Computed values

- BiY2Te(11-20) surface (R-3m), 6.6 Å film: SG4 density of states within about 0.2 eV of the Fermi energy 0.497 states/eV per atom
- Mo6WTa2 (C2/m): r2SCAN-L density of states within about 0.2 eV of the Fermi energy 0.498 states/eV per atom
- Cu2Au3, thin (001)-oriented layer, about 13 Å thick ({111} on the underlying tetragonal axes), with Ag for the outermost Au: r2SCAN (remark: doubtful) density of states within about 0.2 eV of the Fermi energy 0.304 states/eV per atom
- rorisite (CaFCl), neutral F vacancy, under +1.2% of biaxial strain in the (001) plane, 24-atom cell: PBEsol average outward relaxation of the first-neighbor shell around the defect 0.027 angstrom, largest displacement of a host atom 0.028 angstrom